Simulation summary

compound & space group & case & functional & maximum n-type power factor (direction-averaged, from a model fitted to full matrix elements) [μW/(cm K²)] \\
\hline
ferroelectric LiNbO3 & R3c & - & a model fitted to full electron-phonon transport (PBEsol, on bands fitted to HSE06's, with spin-orbit coupling) & 9.2 \\
BaZnO2 & P3121 & - & a model fitted to full electron-phonon transport (PBEsol, on bands fitted to HSE06's) & 1.8 \\
Sr2PbO4-type Cd$_{2}$SnO$_{4}$ & - & carriers: electrons & a model fitted to full electron-phonon transport (PBEsol, on bands fitted to HSE06's) & 3.6 \\
BaCdPF & #129 & - & a model fitted to full electron-phonon transport (PBEsol, on bands fitted to HSE06's) & 2.5 \\